Calculated properties

bare TiN(100), inhibitor layer of benzaldehyde (bound by benzaldehyde → benzaldehyde*), 1.78 nm² cell, 0.6 molecules per nm²; transition-state theory on r2SCAN+rVV10 (remark: this method missed its lab check on layers' densities and losses); log10 k_des (k_des in s⁻¹) for desorption of the intact molecule at 150 °C -5.0; log10 k_des (k_des in s⁻¹) for desorption of the intact molecule at 250 °C -0.3; log10 k_des (k_des in s⁻¹) for desorption of the intact molecule at 350 °C 2.8; log10 k_des (k_des in s⁻¹) for desorption of the intact molecule at 450 °C 5.0
non-crystalline SiO2 with 4.1 surface OH groups per square nanometer, (ethylcyclopentadienyl)(pyrrolyl)ruthenium adsorbed on a full inhibitor layer of (dimethylamino)trimethylsilane (bound by SiMe3(NMe2) + H* → SiC3H9* + C2H7N; 2.8 per nm²), 1.45 nm² cell; transition-state theory on rev-vdW-DF2//r2SCAN+rVV10 (remark: not checked against measurements; one patch of a glass that a learned potential made; the slab has a lower form; with estimated vibrations); log10 k_des (k_des in s⁻¹) for desorption of the intact molecule at 150 °C 12.9
bare Ru(0001), H2 adsorbed on a full inhibitor layer of 1-hexyne (bound by BuCCH → C6H9* + ½ H2; 6.3 per nm²), 1.57 nm² cell; transition-state theory on optB88-vdW//r2SCAN+rVV10 (remark: r2SCAN+rVV10 missed its lab check on layers' densities and losses); log10 k_des (k_des in s⁻¹) for desorption of the intact molecule at 150 °C 11.9; log10 k_des (k_des in s⁻¹) for desorption of the intact molecule at 250 °C 11.8; log10 k_des (k_des in s⁻¹) for desorption of the intact molecule at 350 °C 11.8; log10 k_des (k_des in s⁻¹) for desorption of the intact molecule at 450 °C 11.7
bare copper(111), tricarbonyl(trimethylenemethane)ruthenium adsorbed on a full inhibitor layer of acetylacetone (enol) (bound by Hacac → C5H7O2* + ½ H2; 2.7 per nm²), less one molecule per cell,, 1.48 nm² cell; transition-state theory on optB88-vdW//r2SCAN+rVV10 (remark: not checked against measurements; the inhibitors move aside, over an unknown barrier; with estimated vibrations); log10 k_des (k_des in s⁻¹) for desorption of the intact molecule at 150 °C 11.1; log10 k_des (k_des in s⁻¹) for desorption of the intact molecule at 250 °C 12.5
bare W(110), tetrakis(dimethylamido)hafnium adsorbed on a full inhibitor layer of hexanethiol (bound by HexSH → C6H13S* + ½ H2; 6.1 per nm²), 1.48 nm² cell; transition-state theory on optB88-vdW//r2SCAN+rVV10 (remark: not checked against measurements; with estimated vibrations); log10 k_des (k_des in s⁻¹) for desorption of the intact molecule at 150 °C 12.0
wz-CoO(0001) with 5.7 bridging OH nm⁻², as a model of the native oxide on cobalt, H2 adsorbed on a full inhibitor layer of bis(dimethylamino)dimethylsilane (bound by SiMe2(NMe2)2 + H* → SiC4H12N* + C2H7N; 2.8 per nm²), 1.40 nm² cell; transition-state theory on HSE06-D3(BJ)//r2SCAN+rVV10 (remark: r2SCAN+rVV10 missed its lab check on layers' densities and losses); log10 k_des (k_des in s⁻¹) for desorption of the intact molecule at 150 °C 11.8; log10 k_des (k_des in s⁻¹) for desorption of the intact molecule at 250 °C 11.8; log10 k_des (k_des in s⁻¹) for desorption of the intact molecule at 350 °C 11.8; log10 k_des (k_des in s⁻¹) for desorption of the intact molecule at 450 °C 11.7
amorphous Si3N4 surface with 4.3 NH2 nm⁻² and 4.3 NH nm⁻², tetrakis(dimethylamido)hafnium adsorbed on a full inhibitor layer of (3-aminopropyl)triethoxysilane (bound by APTES → SiC9H22NO3* + H*; 1.7 per nm²), 1.16 nm² cell; transition-state theory on optB88-vdW//r2SCAN+rVV10 (remark: not checked against measurements; one patch of a glass that a learned potential made; the reference layer relaxed to a lower form; the slab has a lower form; with estimated vibrations); log10 k_des (k_des in s⁻¹) for desorption of the intact molecule at 150 °C 10.2; log10 k_des (k_des in s⁻¹) for desorption of the intact molecule at 250 °C 13.0
amorphous Ta2O5 carrying chemisorbed O-MoH(C5H5)2* (from MoCp2H2 + O-H*, H2 eliminated), 4.7 OH per nm², H2 adsorbed, 1.27 nm² cell; transition-state theory on r2SCAN+rVV10 (remark: not checked against measurements; one patch of a glass that a learned potential made; the precursor's own reaction is doubtful; the slab has a lower form); log10 k_des (k_des in s⁻¹) for desorption of the intact molecule at 350 °C 13.0; log10 k_des (k_des in s⁻¹) for desorption of the intact molecule at 450 °C 13.0
chlorinated m-HfO2(-111) (2.3 terminal Cl/nm², 6.9 bridging Cl/nm²), tetrakis(dimethylamido)hafnium adsorbed, 1.31 nm² cell; transition-state theory on r2SCAN+rVV10 (remark: not checked against measurements; includes the strain of a crowded layer); log10 k_des (k_des in s⁻¹) for desorption of the intact molecule at 150 °C 11.9
amorphous MoO3 with 4.1 OH/nm² (model of the native oxide on Mo), H2 adsorbed on a full inhibitor layer of aniline (bound by aniline + OH* → C6H6N* + H2O; 2.7 per nm²), 1.46 nm² cell; transition-state theory on rev-vdW-DF2//r2SCAN+rVV10 (remark: r2SCAN+rVV10 missed its lab check on layers' densities and losses; one patch of a glass that a learned potential made); log10 k_des (k_des in s⁻¹) for desorption of the intact molecule at 150 °C 12.4; log10 k_des (k_des in s⁻¹) for desorption of the intact molecule at 250 °C 12.4; log10 k_des (k_des in s⁻¹) for desorption of the intact molecule at 350 °C 12.3; log10 k_des (k_des in s⁻¹) for desorption of the intact molecule at 450 °C 12.2
bare molybdenum(110), bis(ethylbenzene)molybdenum adsorbed on a full inhibitor layer of butylphosphonic acid (bound by BuPO3H2 → PC4H10O3* + ½ H2; 5.9 per nm²), less one molecule per cell,, 1.54 nm² cell; transition-state theory on r2SCAN+rVV10 (remark: not checked against measurements; the reference layer relaxed to a lower form; with estimated vibrations); log10 k_des (k_des in s⁻¹) for desorption of the intact molecule at 150 °C 12.5